Calculations on a 2D sheet of V<sub>2</sub>Sn<sub>3</sub>O<sub>8</sub> [C2, No. 5] (1L nanosheet) with LDA+U yield a computed smallest direct gap of 2.354 eV.
With DFT-PBE, we obtain for a 2D sheet of ZnPbO<sub>2</sub> [P4mm, No. 99] (2-layer slab) (remark: doubtful) a valence band maximum below the vacuum level of 4.11 eV.
Calculations on a (11-20)-oriented surface of Be<sub>4</sub>CdS<sub>3</sub>Se<sub>2</sub> [R3m, No. 160] (5.4 Å thick film) with DFT-PBEsol yield a valence band maximum below the vacuum level of 6.15 eV.
With DFT-PBEsol, we obtain for a (010)-oriented surface of TiGeSi [C2/c, No. 15] (8.3 Å thick film) a vacuum work function of 4.52 eV.
Calculations on a neutral vacancy on the Cd sublattice (4-fold site) in Cd<sub>2</sub>AsI [R3m, No. 160] (28-atom cell, μ<sub>i</sub> = μ<sub>i</sub>(pure element)) with DFT-PBE (remark: doubtful: it includes the strain energy of another functional's geometry) yield a formation energy E<sub>f</sub> of 0.67 eV.
Calculations on CsRbO2 [Imm2] with SevenNet-0 (machine-learned potential) (remark: without LO-TO splitting) yield a top zone-centre optical mode of 891 cm-1.
With optB86b-vdW, we obtain for a sheet of YBi2SbS6 [Cm] (1 layer) (remark: doubtful) a valence band maximum below the vacuum level of 6.07 eV.
Calculations on a neutral vacancy on the Li sublattice in a sheet of LiOH (24 atoms per supercell) with HSE06@PBE yield an electron affinity χ of 4.46 eV.